{"formula": "BaCd2Sb2", "sg": "P-3m1", "xc": "DFT-PBE", "remark": "doubtful", "D(E) averaged from about 0.2 eV below to about 0.2 eV above E_F [states/eV per atom]": 0.045}
{"formula": "Ga3Al2As5", "sg": "P1", "case": "neutral As vacancy (site 3 of 5), 30-atom cell", "xc": "LAK", "remark": "doubtful", "net spin magnetic moment per cell [μB]": 1}
{"formula": "ordered PbSe0.2Te0.8", "sg": "I4/mmm", "case": "(1 1 0) surface, 12.8 Å thick film", "xc": "DFT-PBE", "electron affinity χ [eV]": 3.6}
{"formula": "MgTiN2", "sg": "Pnma", "case": "(001) surface, 3.6 Å film", "xc": "DFT-PBE", "surface energy [J/m²]": 1.3}
{"formula": "CdMg2O6Zn3", "sg": "Pmmm", "xc": "DFT-PBEsol", "density [g/cm3]": 6.106, "mean nearest-neighbor separation [Å]": 2.117, "length of lattice vector a [Å]": 3.055, "cell parameter along the b axis [Å]": 4.382, "c-axis length [Å]": 9.205, "average nearest-neighbor distance around Mg (CN = 6) [Å]": 2.177}
{"formula": "ordered W0.5Mo0.5Se2", "sg": "Pmma", "case": "nanosheet, number of layers: 1", "xc": "HSEsol", "IP [eV]": 5.7}
{"formula": "lead titanate", "sg": "Cmm2", "case": "In incorporated on the Pb sublattice, 25% In doping, +1% biaxial strain in the (110) plane", "xc": "DFT-HSE06", "theoretical energy gap between occupied and unoccupied states [eV]": 1.165, "net spin magnetic moment per cell [μB]": 0.999, "maximum local spin moment [μB]": 0.458}
{"formula": "GeSe6Sn2", "sg": "P-31m", "case": "nanosheet, number of layers: 1", "xc": "HSE06@PBE", "IP [eV]": 6.3}
{"formula": "SSe3TaW", "sg": "P3m1", "case": "neutral antisite Ta on the W sublattice, 24-atom simulation cell", "xc": "DFT (LDA)", "D(E) averaged from about 0.4 eV below to about 0.4 eV above E_F [states/eV per atom]": 0.477}
{"formula": "Mo3S4Se2", "case": "nanosheet", "xc": "DFT (LDA)", "theoretical max. energy gap near E_F [eV]": 1.765, "theoretical energy gap between occupied and unoccupied states [eV]": 1.765}
{"formula": "stannite copper manganese tin sulfide", "case": "Br incorporated on the S sublattice, with 25% bromine", "xc": "LAK", "D(E) averaged from about 0.4 eV below to about 0.4 eV above E_F [states/eV per atom]": 0.154, "degree of spin polarisation around E_F [%]": 30.65, "net spin magnetic moment per cell [μB]": 4.026, "maximum local spin moment [μB]": 4.357}
{"formula": "3R-MoS2", "sg": "R3m", "case": "sheet, 1 layer", "xc": "non-SCC DFTB+LJ (tight binding)", "theoretical VBM–CBM gap [eV]": 1.9}
{"formula": "C5GeSi4Sn2", "sg": "P3m1", "case": "Bi incorporated on the Si sublattice (site 4 of 4), with 25% bismuth", "xc": "LAK", "D(E) averaged from about 0.4 eV below to about 0.4 eV above E_F [states/eV per atom]": 0.056}
{"formula": "lithium niobate-type FeO3Ti", "case": "Pb incorporated on the Ti sublattice, substitution level 1/8", "xc": "DFT-PBE", "substitutional energy [eV]": 5.9}
{"formula": "MoSeTe", "sg": "P63mc", "case": "nanosheet, 4-layer-thick film", "xc": "DFT (LDA)", "cleavage energy E_cl [J/m²]": 0.3}
{"formula": "NiPt3Si4", "sg": "Pm", "case": "Sb incorporated on the Si sublattice (next to 2 Ni, 4 Pt and 2 Si), with 6.25% antimony", "xc": "DFT-PBEsol", "D(E) averaged from about 0.4 eV below to about 0.4 eV above E_F [states/eV per atom]": 0.293}
{"formula": "LuNi3Sb3Y2", "sg": "P3m1", "case": "(11-20) surface, 9.0 Å thick film", "xc": "DFT-HSE06", "theoretical VBM–CBM gap [eV]": 0.5}
{"formula": "AgCl6CsKSb", "sg": "F-43m", "xc": "PW91", "electron effective mass [m₀]": 0.35}
{"formula": "Ge2NiPt", "sg": "Pmn21", "case": "(1 0 0) surface, 7.2 Å thick film", "xc": "r2SCAN+rVV10", "D(E) averaged from about 0.2 eV below to about 0.2 eV above E_F [states/eV per atom]": 0.470}
{"formula": "S2SnTe2Ti", "sg": "P3m1", "case": "neutral Ti vacancy, 24-atom cell, chemical potentials of the pure elements", "xc": "r2SCAN+D3(BJ)", "ΔE_f [eV]": 4.4}
{"formula": "2H-WSe2", "sg": "P63/mmc", "case": "Br substituting for Se, 1 in 16", "xc": "PBE+D3(BJ)", "remark": "doubtful", "net spin magnetic moment per cell [μB]": 0.173, "maximum local spin moment [μB]": 0.037}
{"formula": "As2SrZr", "sg": "R-3m", "case": "neutral Zr vacancy, 28-atom cell, chemical potentials of the pure elements", "xc": "PBE+rVV10L", "remark": "doubtful: it includes the strain energy of another functional's geometry", "ΔE_f [eV]": 5.8}
{"formula": "GeSiW", "sg": "Amm2", "case": "In incorporated on the Ge sublattice (next to 5 Ge and 5 W), substitution level 1/8", "xc": "vdW-DF-cx", "D(E) averaged from about 0.4 eV below to about 0.4 eV above E_F [states/eV per atom]": 0.235}
{"formula": "ordered Zr0.75Ti0.25O2", "sg": "C222", "xc": "rigid-ion Morse (force field)", "polycrystalline shear modulus in the Voigt-Reuss-Hill approximation [GPa]": 69.75, "Hill-averaged Young's modulus [GPa]": 186.9, "formation energy referenced to the I41/amd phases of TiO2 and ZrO2 [meV/atom]": 21.00, "Poisson's ratio (Voigt–Reuss–Hill average)": 0.340, "polycrystalline longitudinal sound velocity [km s⁻¹]": 7.918, "speed of sound (shear waves, polycrystal) [km s⁻¹]": 3.898}
{"formula": "Ge3Si2Sn", "sg": "Imm2", "xc": "DFT-PBEsol", "softest optical mode frequency at q = 0 (negative if unstable) [cm^-1]": 61.49}
{"formula": "PtPdGeSi", "sg": "Pmc21", "xc": "DFT-r2SCAN", "remark": "doubtful: it includes the strain energy of another functional's geometry", "ΔH_f [eV per atom]": -0.5}
{"formula": "CoGa8Y2", "sg": "P4/mmm", "case": "neutral Ga vacancy (site 3 of 3), 33-atom cell, chemical potentials of the pure elements", "xc": "DFT-r2SCAN", "remark": "doubtful: it includes the strain energy of another functional's geometry", "ΔE_f [eV]": 1.1}
{"formula": "β-hafnium nitride chloride", "case": "nanosheet, number of layers: 1", "xc": "PBE+D3(BJ)", "theoretical VBM–CBM gap [eV]": 2.4, "measured": "bulk HfNCl (β, R-3m): band gap 3.5 eV (indirect, approximate)"}
{"formula": "w-BN", "sg": "P63mc", "case": "(11-20) surface, 5.1 Å film", "xc": "DFT-PBE", "IP [eV]": 6.6}
{"formula": "ClFOPb2", "sg": "Cmme", "case": "(1 1 0) surface, 8.0 Å thick film", "xc": "DFT-PBEsol", "remark": "doubtful: it includes the strain energy of another functional's geometry", "surface energy [J/m²]": 0.4}
{"formula": "CdCl2-type NiI2", "sg": "R-3m", "case": "sheet, 4 layers", "xc": "rev-vdW-DF2", "remark": "not the ground state", "magnetization M [Bohr magnetons per atom]": 0.7}
{"formula": "MoReS4", "sg": "P-1", "xc": "PBE+D3(BJ)", "D(E) averaged from about 0.4 eV below to about 0.4 eV above E_F [states/eV per atom]": 0.417}